PbCaF4 (No. 141) by r2SCANh => calculated band gap 5.9 eV
zinc-blende CdS, +4.5% shear strain between [110] and [001] by r2SCANh => calculated band gap 2.0 eV; vs observed: unstrained CdS (sphalerite, F-43m): band gap = 2.42 eV (298 K)
Rb2TeO2F4 (I4/m) by HSE12 => calculated band gap 5.9 eV
LuFCl2 (No. 15) by SCAN0 => calculated band gap 7.5 eV
AsP3 (No. 146) by DD-r2SCANH+SOC => calculated band gap 1.6 eV
CaTl2I4 (No. 12) by GW (G₀W₀@r2SCAN) => calculated band gap 3.9 eV
AgPbSeI (R3m) by HSE06 => calculated band gap 1.9 eV
V3Cr (No. 123) by PBEsol => calculated band gap 0.0 eV
Mg2MnI6 (No. 12) by PBEsol+SOC => calculated band gap 1.3 eV
Sn2TiS3Se3 (P3m1), at 2 GPa by BEEF-vdW => calculated band gap 0.3 eV
Ba2Au3Pb (Pmm2) by r2SCAN => calculated band gap 0.0 eV
ScAl2N3 (No. 156) by TASK => calculated band gap 4.1 eV